The reaction Ga-O + H2S → Ga-SH + H-O of one molecule with one Ga-O bond in vitreous Ga2O3 (at one 1.79 Å bond picked for a low transition state and for a low product, with the attacked Ga bonded to 4 O, and the leaving O to 2 Ga at an angle of 103° to the bond, with the molecule beside it, before it reacts) was studied in r2SCAN+rVV10 (remark: a learned potential made the glass), where its atoms-in-molecules (AIM) charge on the Ga undergoing attack equals 1.92 e, its Bader charge on the leaving O atom equals -1.23 e, its AIM charge on the sulfur atom from the reactant molecule equals -0.18 e and its Bader charge of the transferred hydrogen equals 0.18 e.
Pd2Al3 [No. 164] (D5₁₃ structure, uniaxial tension along [10-10], all other stress components relaxed) was studied in r2SCAN meta-GGA, where its d(Pd–Al) of the most stretched bond at tensile strain ε = 0% equals 2.565 angstrom, its d(Pd–Al) of the most stretched bond at tensile strain ε = 1% equals 2.586 angstrom, its d(Pd–Al) of the most stretched bond at tensile strain ε = 2.5% equals 2.620 angstrom, its d(Pd–Al) of the most stretched bond at tensile strain ε = 5% equals 2.678 angstrom, its d(Pd–Al) of the most stretched bond at tensile strain ε = 7.5% equals 2.742 angstrom and its d(Pd–Al) of the most stretched bond at tensile strain ε = 10% equals 2.807 angstrom.
Within r2SCAN meta-GGA, TaAl3 [I4/mmm] (D022 structure, in compression along [110], other stresses relaxed) is found to have an elastic modulus E in the small-strain limit of 322 GPa.
a 4-atom Cu cluster on Si(100)-(2×1), with one H on each dimer atom (unreacted with the surface) was studied in HSE06+D3(BJ)//r2SCAN+rVV10 (remark: the same calculation in r2SCAN+rVV10 missed its lab check; an atom lies within the surface; rests on an intact structure that is metastable against reacting with the surface; the flat form isn't level), where its total energy difference, heaped or upright configuration minus flat-lying configuration equals 0.04 eV.